Task: estimate the r2SCAN + T-matrix and Boltzmann transport result for the carbon interstitial in magnesium oxide (+4 charge state, 1 × 10²⁰ defects per cm³, excluding phonon scattering by free carriers) (remark: this method missed its lab check on dopants that give free carriers; the defect's scattering is probably a little low).
Answer: avg. phonon-defect relaxation rate 1/τ_def (f = 2 THz) 11 ns⁻¹, avg. phonon-defect relaxation rate 1/τ_def (f = 3 THz) 48 ns⁻¹, avg. phonon-defect relaxation rate 1/τ_def (f = 4 THz) 230 ns⁻¹, avg. phonon-defect relaxation rate 1/τ_def (f = 6 THz) 230 ns⁻¹, avg. phonon-defect relaxation rate 1/τ_def (f = 8 THz) 310 ns⁻¹ and avg. phonon-defect relaxation rate 1/τ_def (f = 12 THz) 360 ns⁻¹

Q: What does HSE06 (partly with r2SCAN force constants) + T-matrix and Boltzmann transport give for the arsenic interstitial in monoclinic gallium(III) oxide (+5 charge state, 1 × 10²⁰ defects per cm³, excluding phonon scattering by free carriers) (remark: the same calculation in r2SCAN missed its lab check on dopants that give free carriers; the defect's scattering is probably a little low; the longest shear waves are probably too slow)?
A: The avg. phonon-defect relaxation rate 1/τ_def (f = 1 THz) is 5.9 ns⁻¹.